Computed values

[r²SCAN ΔSCF] HfZrO4 (space group Pc), Sr on Hf's site next to interstitial H, polar orthorhombic phase, Hf and Zr in alternate (001) planes, charge -3, atom: O with 2 Zr at 2.04 to 2.23 Å, 1 Hf at 2.12 Å, 1 Sr at 2.36 Å and 2 O at 2.38 to 2.39 Å, 2.3 Å from the defect (remark: such values missed their lab check): O 1s core-level shift relative to the same site in the perfect crystal = -0.64 eV, O 1s XPS chemical shift vs. the mean of all oxygen sites in the defect-free crystal = -0.86 eV, initial-state contribution to the O 1s core-level shift relative to the same site in the perfect crystal = -0.62 eV, core-hole screening component of the oxygen 1s XPS chemical shift vs. the same crystallographic site in the defect-free crystal = -0.02 eV
[DFT-LDA] ML SnS (SnS structure), at -1% biaxial strain, in a form that is relaxed from a start with the two planes slid opposite ways, and the metals close together between the chalcogens, on the polar form's lattice (remark: not checked against measurements; the gap closes, so it's sensitive to the k-mesh; it has no polar well): energy relative to the polar phase = 495.28 meV per 4-atom cell
[r²SCAN ΔSCF on r²SCAN+rVV10 geometries] α-cristobalite SiO2(101) slab with single (Q3) silanols at a coverage of 4.9 nm⁻², O atom (in C13H17O4Zr; bonded to 2 O) of the adsorbed product of the step O-Zr(MeCp)2(OMe)* + O3 → O-Zr(MeCp)(OMe)(MeCpO3)* (earlier: Zr(MeCp)2Me(OMe) binds at O-H and loses Me as CH4), θ = 0.61 nm⁻² (remark: its lab check passed, but had no case like this; the product may have lower forms): O 1s XPS shift due to initial-state effects, measured from the substrate's own peak = 3.27 eV
[PBEsol ΔSCF on r²SCAN+rVV10 geometries] bare alpha-Al2O3 (0001), N atom (in C8H24N4Ta; bonded to 2 C and Ta, and to Al of the surface; one of 2 alike) of reacted Ta(NMe2)5 (split into C8H24N4Ta (on Al and O) and C2H6N (on Al)), θ = 0.73 nm⁻² (remark: not checked against measurements; other products may be lower): core-level N 1s binding-energy shift relative to N bonded to 2 C and Ta in gaseous Ta(NMe2)5, a mean over 5 such atoms = 1.41 eV
[HSE06 hybrid DFT] monoclinic HfO2, Sc-on-Hf substitution adjacent to an interstitial Cu atom, charge +1, spin 1/2, about C1 symmetry, nucleus: O with 1 Cu at 1.91 Å and 3 Hf at 2.13 to 2.20 Å, 1.91 Å from the atom with the most spin: smallest-magnitude principal value of the ¹⁷O hyperfine tensor = -15.8 MHz, oxygen-17 hyperfine interaction tensor eigenvalue with the middle absolute value = -16.0 MHz, largest-magnitude principal value of the ¹⁷O hyperfine tensor = -63.2 MHz, core spin-polarisation contribution to A_iso(¹⁷O) = 12.5 MHz
[DFT (PBEsol)] CuInP2S6-type monolayer of CuInP2Se6, biaxial strain ε = +4%, optimized from a polar starting geometry, P↑ (remark: not checked against measurements): lattice parameter = 6.621 angstrom, vertical distance between the topmost and bottommost atoms = 3.45 angstrom, 2D sheet polarization normal to the plane (positive toward the top) = 2.92 pC/m, out-of-plane electrostatic potential difference Δφ, vacuum above minus below = 0.330 V, mean 2D in-plane stress, positive in tension = 2.42 N/m
[ωB97M-V//r²SCAN+rVV10] bare β-Ga2O3(010) surface, reaction H2 → H* + H* (dissociative adsorption), 1.37 nm² supercell (remark: not checked against measurements; a product with both H on O may be much lower): reaction energy with the separated reactants as the zero of energy, to the product = -1.11 eV
[transition-state theory on HSE06-D3(BJ)//r²SCAN+rVV10 with a ωB97M-V cluster correction] β-Si3N4(0001) slab capped with 6.0 NH2/nm² and 6.0 NH/nm², etch step (*N)2(*NH)Si(OCH3) + HF(g) → (*N)2(*NH)SiF + CH3OH(g) (HF replacing OCH3), cell area 1.50 nm² (remark: r2SCAN+rVV10 missed its lab check on barriers): log10(k/s⁻¹) for barrier crossing from the adsorbed state at 25 °C = -24.7, log10(k/s⁻¹) for barrier crossing from the adsorbed state at 250 °C = -9.0, log10(k/s⁻¹) for barrier crossing from the adsorbed state at 600 °C = -0.7
[DFT (PBEsol)] HfO2:Eu (Pca2₁, 12.5% cation-site substitution, 3.12% of O sites vacant for charge balance), unstressed, one Hf28Eu4O62 SQS, uniform polarization inversion, SA-type oxygen displacement across the cation planes, Pbcm structure on the path (remark: the same calculation in r2SCAN+rVV10 missed its lab check; real films switch at far lower fields): ideal coercive field from the steepest point of the switching energy profile, forward = 22.1 MV/cm, theoretical intrinsic coercivity from the steepest slope of the polarization-reversal path, backward = 29.7 MV/cm
[r²SCAN+rVV10] short-circuited Ru(0001)/ZrO2(111)/Ru(0001) capacitor with a polar Pca2_1 film, 8 cation layers, hexagonal close-packed Ru strained into lattice match with the film, sharp-interface monodomain model, P relative to Fm-3m fluorite (remark: not checked against measurements): min. principal electrode strain for lattice matching to the film (tensile > 0) = 0.4 %, higher principal misfit strain in the electrode fitted to the film (+ tensile, − compressive) = 3.1 %
[HSE06 (relaxed in HSE06)] F occupying the oxygen site in amorphous 2:1:2 In-Ga-Zn oxide, O site with d(O–Ga) = 1.80 Å, d(O–Zn) = 1.96 Å, d(O–In) = 2.10 Å in the defect-free cell (remark: a learned potential made the glass; not checked against measurements; one site in one model): Fermi level, counted upwards from the conduction band minimum, at which the ion takes two electrons and parts into a neutral O vacancy and a distant ion (charge +1) = 0.25 eV
[DFT-LDA] single-layer α-In2Se3-structured AlInTe3 with atomic planes Te/Al/Te/In/Te from the bottom up, E(AbCaB) − E(polar, fourfold metal below), AbCaB with sixfold metals and centred middle anion on its own relaxed lattice (remark: not checked against measurements; the gap closes away from the polar form, so it's sensitive to the k-mesh): energy difference ΔE with respect to the polar phase = -0.11 meV per 5-atom cell
[r2SCAN meta-GGA] amorphous Ga-Zn oxide (Ga:Zn = 1:1), Ga atom (bonded to 4 O; 3.84 Å from the defect) at interstitial H (charge +1; as a hydroxyl; nearest metals Ga at 2.4 Å, Zn at 2.6 Å, Ga at 3.2 Å, Zn at 3.4 Å and Zn at 3.6 Å) (remark: not checked against measurements; a learned potential made the glass; includes a lasting rearrangement of the glass; without the cell's charged background, about 0.2 eV higher per unit of positive charge; with the core hole its sign may differ): initial-state Ga 1s core-level shift (CLS) from the mean Ga binding energy in the defect-free film = -0.19 eV, Ga 1s binding energy shift without final-state effects, relative to the same atom in the absence of the defect = 0.07 eV
[r²SCAN+rVV10] initially bare Ge(100), with buckled dimers (p(2×2)), after adsorbing 0.8 S per nm², 1.28 nm² cell (remark: this method missed its lab check on level shifts): HOMO level of the slab's upper half relative to vacuum = -5.23 eV, lowest empty level of the top half of the slab, measured from vacuum = -4.74 eV
[r²SCAN+rVV10 on rev-vdW-DF2 geometries] bare (110)-oriented RuAl surface, ordered monolayer of the carboxylic acid C7H6O2 (R-COOH → RCOO* + ½ H2, R = phenyl), molecular coverage 3.99 nm⁻², 2 per periodic cell (remark: not checked against measurements; r2SCAN+rVV10's magnetism here may be an artefact): SAM formation energy per molecule vs the unfunctionalized surface and gas-phase precursor (negative if exothermic) = -1.76 eV, work function Φ of the uncoated substrate = 4.81 eV
[DD-PBE0 on HSE06 geometries] wurtzite AlN, Zr-on-Al substitution adjacent to a missing N atom, charge 0, spin 1, about Cs symmetry, nucleus: Al with 3 N at 1.90 to 1.92 Å, 2.93 Å from the atom with the most spin, mean of 2 alike: ²⁷Al quadrupolar coupling constant = 3.81 MHz, atomic spin population (Voronoi partitioning) = 0.200 electrons